Simulation summary

Formula & Space group & Functional & Remark & Result \\
\hline
ZnMgSiS$_{4}$ & Imma, orthorhombic & PBEsol & - & hole mass (harmonic mean over directions) 0.588 m_e; shear modulus (Hill average) 38.20 GPa; Young's modulus (Hill average) 99.95 GPa; highest zone-centre vibration of the computed cell 463.4 cm⁻¹; energy of mixing from Mg2SiS4 and Zn2SiS4 in the Fd-3m structure 4.471 meV/atom; Poisson's ratio (Hill average) 0.308 \\
Al$_{5}$ScN$_{6}$ & P31m, trigonal & LDA & doubtful & hole mass (harmonic mean over directions) 1.212 m_e \\